DFT results

compound  space group  system  functional  work function [eV]
IrRh3  Pm-3m, No. 221  (111) slab, 4.4 Å film  r2SCAN  5.31
BaRuP  P4/nmm, No. 129  (101) slab, 11.2 Å film  r2SCAN  3.10
NiAs-type PdTe  -  (10-10) slab, 10.8 Å film  PBEsol  4.80
Sc2Ni2Si  Immm, No. 71  (100) slab, 3.9 Å film  r²SCAN+rVV10  3.84
Sr2LaTe3  -  (11-20) film, about 9 Å thick ({110} on the underlying cubic axes), with Ca for the outermost Sr  r2SCAN  2.96
Fe5Co3PtNi  P4mm, No. 99  (110) slab, 7.7 Å film  HSEsol  4.76
CoPd3Ni4  I4/mmm, No. 139  (100) slab, 5.5 Å film  r2SCAN  4.80
La2PtSi2  C2/m  (010) surface, 8.6 Å film  r2SCAN  3.30